First-principles data

With HSE06 on r2SCAN geometries, we obtain for a Ga atom (bonded to 4 O; 2.47 Å from the defect) at interstitial H (charge -1; as a hydroxyl; nearest metals Ga at 2.5 Å, Ga at 2.6 Å, Zn at 2.6 Å, In at 2.7 Å and Ga at 2.8 Å) in a-InGaZnO4 (cooling rate 270 K/ps) (remark: such values missed their lab check; a learned potential made the glass; it may ionize in a larger cell; metals trap two of the electrons, and in HSE06 such forms are almost never as stable as charge +1; includes a lasting rearrangement of the glass) a ⁷¹Ga QCC (C_Q) of -13.3 MHz.
Calculations on yttrium on the indium site in AsIn (neutral defects at 1e20 cm⁻³) with PBEsol (partly with r2SCAN force constants) + T-matrix and Boltzmann transport (remark: the same calculation in r2SCAN missed its lab check; the host's gap nearly or wholly closes in this functional) yield a reduction in lattice thermal conductivity at 300 K of 46 % and a defect-induced thermal resistivity at 300 K of 41 m K/kW.
Calculations on the reaction Mo(hfac)2* + Hhfac(g) → Mo(hfac)3* + 0.5 H2(g) at the added Mo atom (originally bonded to 4 Mo) on Mo(110) with an adatom (1.75 nm² cell) with r2SCAN+rVV10 (remark: not checked against measurements; a state may be metastable; crowded by its periodic images) yield a reaction energy of the ligand's uptake of -3.08 eV.
With GGA-PBEsol, we obtain for antisite disorder in cubic Al2Au in Fm-3m (long-range order parameter S = 0.74, with 1 fully ordered and 0 fully disordered) a calculated density of 7.57 g/cm³ and a volume dilatation referred to a perfect lattice of as many sites (uncertain by no less than 0.5 percentage points) of 1.9 %.
Calculations on gaseous SiMeBr (name: bromo(methyl)silicon) with binary-encounter-Bethe (BEB) theory on Hartree-Fock orbitals with an ωB97M-V threshold (remark: not checked against measurements) yield a ⟨σ_ion v⟩ for Maxwellian electrons at kT_e = 2 eV of 4.8e-16 m³/s, a ⟨σ_ion v⟩ for Maxwellian electrons at kT_e = 3 eV of 3.4e-15 m³/s, a ⟨σ_ion v⟩ for Maxwellian electrons at kT_e = 5 eV of 1.9e-14 m³/s and a ⟨σ_ion v⟩ for Maxwellian electrons at kT_e = 10 eV of 8.7e-14 m³/s.
Calculations on the Ga2Se3/Ga2Se3 bilayer with α-In2Se3-type layers, sixfold sides facing each other and stacking sequence AbBcA BaCcB (stacking notation starts at the bottom, capitals mark anions) with rev-vdW-DF2 (remark: not checked against measurements) yield a VB edge position relative to E_vac on the upper side of -5.010 eV and a conduction band minimum relative to the top vacuum level of -4.318 eV.
Calculations on the reaction Ru(EtCp)2 → C14H17Ru* + H* (by C-H scission; Ru(EtCp)2 = bis(ethylcyclopentadienyl)ruthenium) at a full inhibitor layer of chlorotrimethylsilane (bound by SiMe3Cl → SiC3H8Cl* + ½ H2; 1.9 per nm²) on clean Ru(0001) surface (A = 1.57 nm², P = 10 Pa) with transition-state theory on rev-vdW-DF2//r2SCAN+rVV10 (remark: not checked against measurements; an unconfirmed saddle; other bonds change too; the inhibitors move aside, over an unknown barrier; with estimated vibrations) yield a log10 of the reaction probability per surface collision at 250 °C of 0.0.
With optB88-vdW//rev-vdW-DF2, we obtain for the reaction CpH* → (Cp)* + H* on Si-terminated NbSi2(10-12) (remark: not checked against measurements) a ΔE_r (each adsorbed species calculated separately) of 0.03 eV.
Calculations on the gas-phase reaction Nb(CH3O)5 → NbO(CH3O)4 + CH3 with RPBE//PBE0-D3(BJ) (remark: not checked against measurements) yield an enthalpy of reaction at 298 K of 290.9 kJ/mol.
With r2SCAN+rVV10, we obtain for an M-phase (P21/c) Hf0.5Zr0.5O2 (010) film with 6 layers of metal ions and vacuum on both sides (alternately stacked Hf and Zr planes, 1 × (3 O removed, 2 N put in their place) per side per 27 Å² cell) (remark: not checked against measurements) a surface stress component parallel to the 5.11 Å lattice vector (positive = tensile) of -3.31 N/m, a surface stress σ_s perpendicular to the 5.11 Å cell vector (negative if compressive) of -0.75 N/m and an unsigned shear surface stress along the cell's 5.11 Å side of 1.95 N/m.
With r2SCAN+rVV10, we obtain for Fe on Pt(111) in pseudomorphic registry (2 atomic layers thick) (remark: the slab's magnetism may be an artefact) a work function (WF) of 4.31 eV, a minimum first-layer–substrate Pt distance of 2.60 angstrom, a first-layer Bader charge per atom of 0.38 e, a top-layer spin magnetic moment per atom (Hirshfeld, absolute value) of 3.06 Bohr magnetons and a d-band centre of the outermost atomic layer, referenced to the Fermi energy of -1.31 eV.
Calculations on a C atom (in C13H17HfO; bonded to 3 H and O) of the adsorbed product of the step O-H* + Hf(MeCp)2Me(OMe) → O-Hf(MeCp)2(OMe)* + CH4 on α-cristobalite SiO2(101) surface with 4.9 single silanol groups per nm² (surface coverage 0.61 nm⁻²) with r2SCAN on r2SCAN+rVV10 geometries (remark: the product may have lower forms) yield a Bader charge on C in the ground state of 0.51 e, a Bader charge on core-ionised C, counting the hole's positive charge of -0.57 e and an increase in the adsorbate's Bader electron population with the core hole (an overestimate of the charge transfer) of 0.08.
Calculations on wurtzite GaN with Sr on 12.5% of the cation sites and Ge on 12.5% of the cation sites (stress-free, one quasi-random Ga36Sr6Ge6N48 cell) with LDA (remark: the same calculation in r2SCAN+rVV10 missed its lab check) yield an ordinary component of the high-frequency dielectric tensor, E ⊥ c of 6.24 and an ε_∞,∥ of 6.31.
With HSE06-D3(BJ)//r2SCAN+rVV10, we obtain for the reaction O-H* + AlMe2(OiPr) → O-AlMe(OiPr)* + CH4 (AlMe2(OiPr) = isopropoxodimethylaluminium) at a full inhibitor layer of acetylacetone (enol) (bound by Hacac + OH* → C5H7O2* + H2O; 3.6 per nm²) on amorphous Al2O3 with 7.2×10¹⁴ OH/cm² (1.11 nm² surface unit cell) (remark: not checked against measurements; one patch of a glass that a learned potential made; the slab has a lower form) a TS energy relative to separated reactants of 0.09 eV, an E_a from the adsorbed state of 1.66 eV, a shift of the transition-state energy by the inhibitor, inhibited less uninhibited surface, each at its best site of 1.97 eV, a reaction energy before product desorption, relative to the separated reactants of -1.79 eV and a reaction energy from the separated reactants to the separated products of -1.80 eV.
With transition-state theory with Eckart tunneling on ωB97M-V//ωB97X-D3(BJ), we obtain for the gas-phase formation of Al(C2H5)2Cl and SiH2ClCH2CH3 from Al(C2H5)3 and SiH2Cl2 via ligand exchange (remark: not checked against measurements) a log10 of the fraction of collisions leading to reaction at 100 °C (high-pressure limit) of -13.3, a log10 of the fraction of collisions leading to reaction at 200 °C (high-pressure limit) of -11.9, a log10 of the fraction of collisions leading to reaction at 300 °C (high-pressure limit) of -10.9 and a log10 of the fraction of collisions leading to reaction at 400 °C (high-pressure limit) of -10.2.
Calculations on the La–Br bond in gas-phase LaBr with CCSD(T)//ωB97X-D3(BJ) (remark: not checked against measurements; includes a large, rough spin-orbit shift; a ground state's spin is unsure; spin-contaminated; an atom's spin-orbit lowering may be too small) yield a BDE at 0 K of 4.34 eV.